Calculated properties

Calculations on free-standing α-Al2O3 in the corundum structure (R-3c, (01-12) slab, thickness = 8 cation layers) (indexing cell 4.8 × 4.8 × 13.0 Å, 2×2 surface supercell, bare faces, 2 Mg-for-Al and 1 O vacancy per 97 Å² cell, centrally placed dopants) with r²SCAN+rVV10 (remark: not checked against measurements) yield a solution energy (taking up rock-salt MgO and giving off corundum) of 1.666 eV per Mg and a size of the change in the vacuum-level discontinuity caused by doping of 0.28 eV.